Computed values

At the r2SCAN (on a learned potential's structures, which DFT didn't relax again where its forces were small, with any size correction from that potential's own relaxations) level, Ba2CdHfO5 [Ima2, No. 46] (ion: Cu, by: interstitial, directions: 1) (remark: here with no correction for the supercell's size) shows a diffusion barrier of interstitial copper along the most favourable path of 1.00 eV. According to r2SCAN (on a learned potential's structures, which DFT didn't relax again where its forces were small, with any size correction from that potential's own relaxations), scheelite-type LuVO4 [I41/a] (ion: Cu, by: interstitial, directions: 1) has a diffusion barrier of interstitial copper along the most favourable path of 1.35 eV. At the r2SCAN (on a learned potential's structures, which DFT didn't relax again where its forces were small, with any size correction from that potential's own relaxations) level, Si31C33 [P-43m, No. 215] (ion: Cu, by: interstitial, directions: 1) (remark: here with no correction for the supercell's size) shows a diffusion barrier of interstitial copper along the most favourable path of 2.51 eV. According to r2SCAN (on a learned potential's structures, which DFT didn't relax again where its forces were small, with any size correction from that potential's own relaxations), Th3NpO8 [I-43m] (ion: Cu, by: interstitial, directions: 1) has a diffusion barrier of interstitial copper along the most favourable path of 2.69 eV. According to r2SCAN (on a learned potential's structures, which DFT didn't relax again where its forces were small, with any size correction from that potential's own relaxations), HfB2O5 [C2/c] has a diffusion barrier of interstitial copper along the most favourable path of 0.71 eV. At the r2SCAN (on a learned potential's structures, which DFT didn't relax again where its forces were small, with any size correction from that potential's own relaxations) level, Ba6Ti3Te2O18 [Imm2, No. 44] (ion: Cu, by: interstitial, directions: 1) shows a diffusion barrier of interstitial copper along the most favourable path of 3.55 eV.